When the (11-20) surface of Na2MnN2 in P-3m1 (7.4 Å film) is calculated with PBEsol, the calculated band gap is 0.0 eV.